Ca2MnSn2O7 (P-421m, no. 113)
functional: PBE+U
ΔHf: -2.33 eV per atom

Sc2InGaO6 (R3, no. 146)
functional: r2SCAN meta-GGA
remark: doubtful: it includes the strain energy of another functional's geometry
ΔHf: -2.89 eV per atom

LuYAl2O6 (P-3m1, no. 164)
functional: DFT (PBE)
ΔHf: -3.20 eV per atom

Fe2GaAs (P21, no. 4)
functional: MACE-MPA-0 (machine-learned potential)
ΔHf: -0.08 eV per atom

WZrSe2Te2 (P3m1, no. 156)
functional: DFT (PBE)
remark: doubtful: it includes the strain energy of another functional's geometry
ΔHf: -0.58 eV per atom

WPI (P-6m2, no. 187)
functional: DFT-LDA
remark: doubtful: it includes the strain energy of another functional's geometry
ΔHf: 0.14 eV per atom

KLaHf2O6 (Pmm2)
functional: vdW-DF-cx
remark: doubtful: it includes the strain energy of another functional's geometry
ΔHf: -3.61 eV per atom

Rb5AgTe3 (P-62m, no. 189)
functional: PET-OMAD-S (machine-learned potential)
ΔHf: -0.76 eV per atom

AlTaO4 (P-4m2)
functional: r2SCAN meta-GGA
remark: doubtful: it includes the strain energy of another functional's geometry
ΔHf: -3.01 eV per atom

ordered SnS1.25Se0.75 (Cm, no. 8), Cm ordered phase, 54% dissimilar pairs
functional: MACE-MPA-0 (machine-learned potential)
remark: doubtful: it includes the strain energy of another functional's geometry
ΔHf: -0.36 eV per atom

InGa2N3 (Imm2)
functional: PBEsol+D3(BJ)
ΔHf: -0.58 eV per atom

CdSnNAs (R3m)
functional: DFT (PBEsol)
ΔHf: 0.33 eV per atom

ordered Mg0.5Zn0.5O (P3m1, no. 156)
functional: DFT (PBE)
remark: doubtful: it includes the strain energy of another functional's geometry
ΔHf: -1.99 eV per atom

LiBe2PbGe (P4/nmm)
functional: PET-OMAD-S (machine-learned potential)
ΔHf: 0.15 eV per atom

WS3 (P4/nmm, no. 129)
functional: PET-MAD-S 1.6 (machine-learned potential)
remark: doubtful: it includes the strain energy of another functional's geometry
ΔHf: -0.14 eV per atom

Ti3CoSi4 (Pm, no. 6)
functional: DFT (PBE)
ΔHf: -0.56 eV per atom